{"compound": "tungsten mononitride (WN)", "space_group": "Pm-3m", "system": "F trapped at a vacancy of N, fluorine with 4 W and 8 N in its coordination shell", "method": "r2SCAN meta-GGA", "remark": "not checked against measurements; the lowest interstitial has a host atom off its site, which may take a high barrier to reach; in the undisturbed crystal it would dissolve less, bind to vacancies much more strongly and perhaps move faster", "binding energy of interstitial fluorine to the vacancy excluding ZPE (positive for attraction) [eV]": 3.27, "ZPE-corrected binding energy of interstitial fluorine to the vacancy (positive for attraction) [eV]": 3.27}
{"compound": "otherwise H-terminated Si(001)-(2×1) with rebonded SB steps", "system": "reaction CH3* + H* → CH4(g) (recombinative desorption) at two neighbouring rebonded atoms at a step's foot (Ge-CH3 and Ge-H), periodic surface cell, 4.73 nm²", "method": "transition-state theory on RPBE//r2SCAN+rVV10", "remark": "r2SCAN+rVV10 missed its lab check on barriers; a state with two lone dangling bonds may have a lower, spin-polarized form", "log10 k (k in s⁻¹) at 400 °C": -3.3, "log10 k (k in s⁻¹) at 600 °C": 0.5, "log10 k (k in s⁻¹) at 800 °C": 2.8, "log10 k (k in s⁻¹) at 1000 °C": 4.5}
{"compound": "bare Ru(0001)", "system": "reaction Ru(tmm)(CO)3 → Ru(tmm)(CO)2* + CO* (Ru(tmm)(CO)3 = tricarbonyl(trimethylenemethane)ruthenium) at a full inhibitor layer of hexanethiol (bound by HexSH → C6H13S* + ½ H2; 5.7 per nm²), 1.57 nm² cell", "method": "rev-vdW-DF2//r2SCAN+rVV10", "remark": "not checked against measurements; a spectator ligand has slipped on or left its metal; the inhibitors move aside, over an unknown barrier", "reaction energy from the separated reactants to the adsorbed products [eV]": 1.67}
{"compound": "a-Ta2O5 slab with 4.7 surface OH per nm²", "system": "reaction Mo(CO)6 → Mo(CO)5* + CO, 1.27 nm² periodic slab, gas held at 10 Pa", "method": "transition-state theory on r2SCAN+rVV10", "remark": "this method missed its lab check on sticking probabilities; one patch of a glass that a learned potential made; the slab has a lower form", "log10 of the site-normalized net reaction rate in s⁻¹ at 150 °C, with competing channels neglected": -6.1, "log10 of the site-normalized net reaction rate in s⁻¹ at 250 °C, with competing channels neglected": -5.0, "log10 of the site-normalized net reaction rate in s⁻¹ at 350 °C, with competing channels neglected": -4.3, "log10 of the site-normalized net reaction rate in s⁻¹ at 450 °C, with competing channels neglected": -3.7}
{"compound": "TaF4 + HF abstraction channel of the gas-phase H + TaF5 reaction", "method": "PW6B95-D3(BJ)//ωB97X-D3(BJ)", "remark": "the same calculation in ωB97M-V missed its lab check on transition metals' reaction enthalpies; strong spin-orbit coupling is left out", "H(products) − H(reactants) at 298 K [kJ/mol]": 12.6}
{"compound": "AlCpI2 adsorbed on Al/Sc-terminated Al3Sc(111)", "method": "detailed balance with unit sticking on r2SCAN+rVV10//rev-vdW-DF2", "remark": "the same calculation in rev-vdW-DF2 missed its lab check on binding energies", "desorption rate constant at 200 °C, log10(k/s⁻¹)": -7.3, "desorption rate constant at 300 °C, log10(k/s⁻¹)": -3.1, "desorption rate constant at 400 °C, log10(k/s⁻¹)": -0.1}
{"compound": "Zr substitutional at the W site of freestanding single-layer 2H-WS2", "method": "r2SCAN+rVV10", "remark": "a lower bound, as the guest's own compounds aren't counted; not checked against measurements", "formation enthalpy of the neutral defect, ΔH_f(q = 0), W-rich, Zr chemical potential set by hcp Zr [eV]": -0.64, "formation enthalpy of the neutral defect, ΔH_f(q = 0), S-rich, Zr chemical potential set by hcp Zr [eV]": -3.19}
{"compound": "amorphous hydrogenated silicon nitride (SiN:H) with 20 atomic percent hydrogen (simulation cell Si44N62H26)", "system": "one Xe atom, at the diffusion-path bottleneck for a single cell, surrounding ring of 7 Si and 7 N, nearest atom of the undisturbed glass 1.38 Å from the centre, closest gas–glass pair Xe–H at 2.28 Å", "method": "r2SCAN+rVV10", "remark": "not checked against measurements; the glass is a bond-switching model; bonds of the glass change; counted from a lower form of the glass", "diffusion barrier (highest point on the lowest-barrier path through the glass, relative to the lowest-energy site) [eV]": 5.58}